DFT results

When an ultrathin sheet of monoclinic SiSTe (space group P2₁/c, no. 14) (1L) is calculated with HSE06+D3, the average nearest-neighbour interatomic distance is 2.256 Å, the vertical height h between the lowest and highest atoms is 3.871 Å, the unit-cell parameter a is 6.741 Å and the b lattice parameter is 7.850 Å.